First-principles data

We ran r2SCAN+rVV10 on C₇H₃AgN₂O₂S (space group P2₁/c, monoclinic) and found that its shortest Ag–N distance is 2.30 Å.
We ran r2SCAN+U on RbKMnF₄ (space group I4mm, tetragonal) and found that its shortest Mn–F distance is 2.10 Å, its shortest Rb–F distance is 2.68 Å and its shortest K–F distance is 2.69 Å.
When Mg₅Ga₂ (pentamagnesium digallide) (space group C2/c, monoclinic) is calculated with r2SCAN, the shortest Mg–Ga distance is 2.73 Å.
We ran r2SCAN on Y2Rh2Cu (space group C2/c) and found that its shortest Rh–Cu distance is 2.54 Å and its shortest Y–Rh distance is 2.83 Å.